We ran PBEsol ΔSCF on r2SCAN+rVV10 geometries on a surface Hf atom (bonded to 6 O, and to S of the adsorbate; 1.1 Å below the adsorbate-free surface's top heavy atom) beside intact adsorbed H2S on hydroxyl-covered monoclinic HfO2(001) with a bridging OH density of 7.6 × 10¹⁴ cm⁻² (θ = 0.95 nm⁻²) (remark: its lab check passed, but had no case like this; less sure for a transition metal in a compound) and found that its ΔEB(Hf 4f7/2) relative to the substrate line is -0.01 eV.
We ran r2SCAN+rVV10 on the band of the antisymmetric deformation of CH3 bonded to Si (6 modes per cell) at the reacting site after the step O-H* + HfCl4 → O-HfCl3* + HCl on TMS-functionalized SiO2(101) (α-cristobalite, 2.4 OTMS and 2.4 OH per nm²) (cell covering 1.6 square nanometres) (remark: such values missed their lab check in r2SCAN+rVV10; one of several forms of this termination; the product may have lower forms) and found that its lowest harmonic frequency in the band is 1435 1/cm and its harmonic frequency ω of the band's highest-frequency mode is 1450 1/cm.